## MnAl12 (space group Im-3), Tl substituting for Al, 8.33% Tl
PBEsol+DMFT results
largest local d moment surviving at long times in the paramagnet: 0.322 Bohr magnetons
largest instantaneous d-electron local moment: 2.000 Bohr magnetons

## hexagonal RbNiBr$_{3}$ (space group P6$_{3}$/mmc), neutral F in an interstitial position, 30-atom cell
PBEsol+DMFT results
remark: not the ground state
largest local d moment surviving at long times in the paramagnet: 1.852 Bohr magnetons
largest instantaneous d-electron local moment: 1.895 Bohr magnetons

## tetragonal TaNbCr$_{4}$ (space group I-4m2)
PBEsol+DMFT results
largest local d moment surviving at long times in the paramagnet: 0.216 Bohr magnetons
largest instantaneous d-electron local moment: 1.983 Bohr magnetons
m*/m$_{band}$: 1.238

## tetragonal Mn$_{2}$Fe$_{5}$Co (space group I4/mmm)
PBEsol+DMFT results
largest local d moment surviving at long times in the paramagnet: 2.978 Bohr magnetons
largest instantaneous d-electron local moment: 3.316 Bohr magnetons

## orthorhombic Fe$_{2}$Pt$_{3}$ (010) surface (space group Fdd2), 6.5 Å film
PBEsol+DMFT results
largest local d moment surviving at long times in the paramagnet: 2.954 Bohr magnetons
largest instantaneous d-electron local moment: 3.065 Bohr magnetons

## tetragonal Ta$_{2}$FeB$_{2}$ (space group P4/mbm), Ga substituting for B, 1 in 12
PBEsol+DMFT results
largest local d moment surviving at long times in the paramagnet: 1.663 Bohr magnetons
largest instantaneous d-electron local moment: 2.185 Bohr magnetons

## cubic CuRh$_{2}$O$_{4}$, Se substituting for O, 1 in 16
PBEsol+DMFT results
largest local d moment surviving at long times in the paramagnet: 0.108 Bohr magnetons
largest instantaneous d-electron local moment: 1.172 Bohr magnetons

## orthorhombic CoNi$_{2}$ (space group Immm), neutral Ni antisite on the Co site, 27-atom cell
PBEsol+DMFT results
largest local d moment surviving at long times in the paramagnet: 1.241 Bohr magnetons
largest instantaneous d-electron local moment: 1.740 Bohr magnetons

## orthorhombic Ta$_{2}$O$_{5}$ (space group Cmmm), Mo substituting for Ta, 12.5% Mo
PBEsol+DMFT results
largest local d moment surviving at long times in the paramagnet: 0.900 Bohr magnetons
largest instantaneous d-electron local moment: 1.655 Bohr magnetons

## orthorhombic Fe$_{5}$Si (010) surface (space group Cmmm), 11.8 Å film
PBEsol+DMFT results
largest local d moment surviving at long times in the paramagnet: 2.242 Bohr magnetons
largest instantaneous d-electron local moment: 2.579 Bohr magnetons

## monoclinic TaMn$_{2}$S$_{6}$ (space group C2/m)
PBEsol+DMFT results
largest local d moment surviving at long times in the paramagnet: 2.693 Bohr magnetons
largest instantaneous d-electron local moment: 3.019 Bohr magnetons

## monoclinic Ba$_{2}$ZnO$_{3}$ (space group C2/c), Mn substituting for Zn, 1 in 4
PBEsol+DMFT results
largest local d moment surviving at long times in the paramagnet: 4.760 Bohr magnetons
largest instantaneous d-electron local moment: 4.786 Bohr magnetons